DFT-PBE predicts that LaYTe6 (space group Amm2, orthorhombic) has a calculated electronic band gap of 0.00 eV.
DFT-r2SCAN predicts that the (11-20) face of HfNbW2C3 (space group R3m, rhombohedral) (7.9 Å thick) has a density of states N(E) averaged over approximately EF ± 0.2 eV of 0.479 states/eV per atom.
Stillinger-Weber (force field) predicts that ordered Cd0.75Hg0.25Te (space group Cm, monoclinic) has a cell volume per atom of 33.9 A^3/atom.
r2SCAN0 predicts that Li at the Cd position (Li_Cd) (site 2 of 3) in MgCd3Zn2S6 (space group P3m1, trigonal) (substituted fraction x = 1/9) has a calculated energy gap between occupied and unoccupied states of 0.000 eV.
DFT-PBE gives the (11-20) surface of MgHgSeTe (space group R3m) (11.1 Å film) a valence band maximum below the vacuum level of 5.36 eV.
vdW-DF-C09 gives a neutral Mg-on-Ti antisite (Mg_Ti) in MgB2TiO6 (space group R-3, rhombohedral) (40-atom supercell) (remark: doubtful: a missing or small moment may come from starting with too little spin, or none) a total magnetization of the cell of 0.000 μB and a maximum atom-resolved spin moment of 0.000 μB.
DFT-PBEsol predicts that the (10-10) face of HfTa2C3 (space group P-3m1, trigonal) (8.3 Å thick) has a density of states N(E) averaged over approximately EF ± 0.2 eV of 0.350 states/eV per atom.
RPBE+D3 predicts that a two-dimensional crystal of Ge2SiP3 (space group Cm, monoclinic) (1 monolayer) has a calculated electronic band gap of 1.79 eV.
DFT-PBEsol gives the (010) face of PdSeS (space group Pca21, orthorhombic) (17.1 Å thick) a surface energy per unit area of 0.85 J/m^2.
DFT-PBE predicts that WSn3S8 (space group R-3m, rhombohedral) has a density of states N(E) averaged over approximately EF ± 0.4 eV of 0.395 states/eV per atom, a G_Hill of 21.10 GPa, an isotropic Young's modulus in the Voigt–Reuss–Hill (VRH) scheme of 52.55 GPa, a C11 of 54.89 GPa, a C12 of 20.06 GPa and a C13 of 17.92 GPa.
GLLB-SC gives a two-dimensional crystal of HfSSe (space group Cm, monoclinic) (1 monolayer) (remark: doubtful) an electron effective mass of 0.42 m₀.
AM05 predicts that the (100) face of YAl2N3 (space group P21/m, monoclinic) (16.7 Å thick) has a valence band maximum below the vacuum level of 2.31 eV.